{"compound": "In₂GaAl₃As₆", "space_group": "P31m", "method": "DFT (r2SCAN)", "mass density [g/cm3]": 4.671, "avg. NN distance r_NN [Å]": 2.480, "lattice parameter a [Å]": 7.105, "lattice constant c [Å]": 6.748, "⟨d⟩ from the As site to its 4 NNs [Å]": 2.520}